Simulation summary

At the PBEsol level, Te-I(0001) (5.9 Å thin film) shows an E_vac − E_VBM of 5.4 eV. Experiment gives Te (P3121) an ionisation energy of 4.9 eV (sum of gap and electron affinity).

According to HSE06@PBE, the (001) surface of rutile SnO2 [P42/mnm] (6.4 Å film) has an E_vac − E_VBM of 8.4 eV. As measured, SnO2 (P42/mnm) has an ionisation energy of 7.9 eV (valence band maximum relative to vacuum).